Calculated properties

When a free-standing (011) slab of polar orthorhombic (Pca21) Hf₀.₅Zr₀.₅O₂ with 8 cation layers (polar axis: c, cation order: alternating Hf/Zr planes, cell: 1×2 (75 Å²), adsorbates per cell: 1 OH⁻ (positive face) and 1 H⁺ (negative face)) is calculated with r²SCAN+rVV10 (remark: not checked against measurements), the mean bond length ⟨d⟩ between OH and its 1 cation neighbour on the face with positive bound charge is 1.94 Å and the average Bader charge of OH coordinated to 1 cation on the positively polarized surface is -0.64 e. We ran r²SCAN+rVV10 on an unsupported 8-cation-layer HfO₂ (1̄01) slab cleaved from the monoclinic P21/c phase (NH₃ uptake: 3 per 35 Å² per face) (remark: not checked against measurements; some molecules are loosely bound and turn easily; sensitive to the arrangement of H) and found that its ⟨d(OH–cation)⟩ for OH bound to 1 cation (lower-vacuum-level surface) is 2.13 Å and its average Bader charge q(OH) at sites with 1 nearest-neighbour cation on the face of lower vacuum level is -0.72 e. When an unsupported 5-cation-layer ZrO₂ (111) slab cleaved from the monoclinic P21/c phase (H₂O uptake: 2 per 49 Å² per face) is calculated with r²SCAN+rVV10 (remark: not checked against measurements), the mean OH–cation bond distance for surface OH with 1 cation neighbour is 2.10 Å, the average Bader charge of surface OH bonded to 1 cation is -0.68 e, the average M–OH bond length for surface OH coordinated to 2 cations is 2.14 Å, the average Bader charge on surface OH groups coordinated to 2 metal atoms is -0.68 e, the mean H₂O–cation bond distance for surface H₂O with 1 cation neighbour is 2.23 Å and the average Bader charge of surface H₂O bonded to 1 cation is 0.00 e.